Computed values

Task: estimate the r²SCAN result for NdCo9Si4 (space group #140).
Answer: root-mean-square Fermi velocity 2.66 10⁵ m/s, plasma frequency along a 2.24 eV, plasma frequency along b 2.24 eV and plasma frequency along c 2.39 eV

Task: estimate the r2SCAN+rVV10 result for La4Pt3Te (space group #63).
Answer: shear modulus 26 GPa and Young's modulus 69 GPa

Task: estimate the r²SCAN result for the (310) surface plane of Lu3Sb5O12 (space group #217) (remark: may be polar).
Answer: surface energy 0.89 J/m2

Task: estimate the an optimally tuned hybrid (PBE-based) result for TiO(SO4) (space group #15).
Answer: calculated excess of the least direct gap over the band gap, by the optimally tuned hybrid 0.00 eV, tuned share of exact exchange at short range 20.0 % and spread of the Wannier function that it's tuned on 1.21 Å²

Task: estimate the r²SCAN result for the (10-12) surface plane of Zr5Al3N (space group #193).
Answer: surface energy 1.86 J/m2

Q: What does the study of doping limits (r2SCAN, against HSE06's band edges) give for Sm3InS6 (space group #36)?
A: The n-type doping limit below the conduction-band bottom is 0.355 eV and the p-type doping limit above the valence-band top is 0.31 eV.

Q: What does r2SCAN+rVV10 give for In2TeS2 (space group I41md)?
A: The calculated band gap is 2.01 eV.

Q: What does r²SCAN give for the (100) surface of Ta4CoBe (space group P4/mcc) (no spin)?
A: The work function is 4.24 eV.

Q: What does HSE give for CsGaP (space group #71)?
A: The calculated band gap is 0.25 eV.

Q: What does r²SCAN give for the (11-21) surface of MgNi3Rh3P4 (space group P-6m2) (no spin)?
A: The surface energy is 1.41 J/m2.

Task: estimate the r2SCAN+rVV10 result for Mg8Cd16Zn7CoSe32 (space group I-4).
Answer: bulk modulus 56 GPa

Task: estimate the r²SCAN result for CaLuIr4 (space group #216).
Answer: bulk modulus 205 GPa

Task: estimate the r2SCAN+U result for Ni8GaSn8O3(BO3)15 (space group #146).
Answer: calculated band gap 3.71 eV

Task: estimate the DD-r2SCANH with spin-orbit coupling result for AgAsS (space group #62).
Answer: excess of the least direct gap over the band gap by DD-r2SCANH 0.11 eV

Task: estimate the r²SCAN result for Mg2HgTe3 (space group #36).
Answer: density 5.09 g/cm³, energy above competing phases 13 meV/atom and cohesive energy 2.54 eV/atom

Task: estimate the r²SCAN result for a dilute In solute in YGe2 (space group Cmmm).
Answer: heat of solution of In -0.01 eV, heat of solution of In at saturation -0.01 eV and change of volume by one atom of In 3.0 Å³

Q: What does r2SCAN+rVV10 give for Sc4Al2O (space group #139)?
A: The net magnetic moment is 0.00 μB/atom.

Q: What does an optimally tuned hybrid (PBE-based) give for K2Zn3Te4 (space group #72)?
A: The tuned share of exact exchange at short range is 34.0 % and the spread of the Wannier function that it's tuned on is 3.29 Å².

Q: What does r2SCANh give for Ag15CuAl16Se8S24 (space group #1)?
A: The formation energy is -0.91 eV/atom.

Q: What does r²SCAN give for the (112) surface plane of LaCu2Sn2 (space group #129) (remark: on (112), next to Cu and La)?
A: The barrier to splitting adsorbed CO2 in r2SCAN is 0.90 eV and the transition-state energy for splitting CO2 in r2SCAN is -0.18 eV.

Q: What does r2SCAN+rVV10 give for In31RuTe16S32 (space group #8)?
A: The shear modulus is 13 GPa and the Young's modulus is 32 GPa.

Q: What does r²SCAN give for the (40-1) surface of SrPd3Bi2 (space group C2/m)?
A: The work function is 3.20 eV.

Q: What does r²SCAN give for the (11-20) surface plane of NbSn2 (space group #180)?
A: The work function is 4.22 eV.

Q: What does r²SCAN give for La2BiN (space group #129)?
A: The volume is 27.9 Å³/atom.